| Compound | Symmetry | Case | Method | Remark | Result |
|---|---|---|---|---|---|
| WSi2 | I4/mmm | free-standing 1.14 nm thick (110) film, 5 atomic layers, with 5.6 N atoms/nm² adsorbed in an ordered layer on the top face, 300 K, current along [1-1-1] | RPBE on rescaled r2SCAN geometries | not checked against measurements | ballistic-limit G/W (chemical potential shift Δμ = -0.2 eV) 7.43 G₀/nm; ballistic-limit G/W (chemical potential shift Δμ = -0.1 eV) 6.56 G₀/nm; ballistic-limit G/W (chemical potential shift Δμ = +0.1 eV) 6.03 G₀/nm; ballistic-limit G/W (chemical potential shift Δμ = +0.2 eV) 5.17 G₀/nm |
| indium gallium oxide (amorphous, 2 In per 1 Ga) | - | O atom (bonded to 3 In; 2.76 Å from the defect) at interstitial H (charge -1; as a hydroxyl; nearest metals Ga at 2.5 Å, In at 2.7 Å, In at 2.8 Å, In at 3.0 Å and In at 3.1 Å) | r2SCAN | not checked against measurements; a learned potential made the glass; it may ionize in a larger cell; metals trap two of the electrons, and in HSE06 such forms are almost never as stable as charge +1; includes a lasting rearrangement of the glass; without the cell's charged background, about 0.2 eV higher per unit of positive charge; with the core hole its sign may differ | initial-state O 1s core-level binding energy shift relative to the O average in the defect-free film -0.47 eV; defect-induced initial-state shift in the O 1s binding energy of the same atom -0.35 eV |
| bare W(110) slab | - | S atom (bonded to 4 W of the surface) of reacted COS (split into CO (on W) and S (on W)), coverage 0.88 per nm² | PBEsol ΔSCF on r2SCAN+rVV10 geometries | not checked against measurements; other products may be lower | ΔBE(S 2p3/2) vs. S bonded to C in COS(g) (adsorbate-free surface work function Φ added) -3.74 eV |
| Co/Si-terminated CoSi2(110) with one outermost Co atom replaced by Hf | - | Hf relaxes off the site | r2SCAN+rVV10 on rescaled rev-vdW-DF2 geometries | the same calculation in rev-vdW-DF2 missed its lab check on pure metals | ΔE for host + Hf(s) → host with Hf replacing one Co + Co(s, ferromagnetic) 0.22 eV; seg. energy (ref. like site at depth 3.8 Å, negative favors this site) -2.03 eV |